First-principles data

| Crystal | System | Functional | Remark | Core-level Si 2p binding-energy shift (relative to the mean line inside the Si without the defect) [eV] | Initial-state part of the Si 2p shift (relative to the mean line inside the Si without the defect) [eV] |
|---|---|---|---|---|---|
| SiO2 on Si(001) (model 3) | Si atom (bonded to 3 Si at 2.35 to 2.49 Å; 2.0 Å from the defect's centre; 7.8 Å into the Si from the interface) at a Si vacancy (charge 0; 8.8 Å into the Si from the interface) in a stack | PBEsol ΔSCF on HSE06 geometries | atoms' shifts narrowly missed their lab check; one small model of the interface; the frozen core made Si's shifts 12% too large in test molecules; not converged with the cell's size | -0.06 | 0.36 |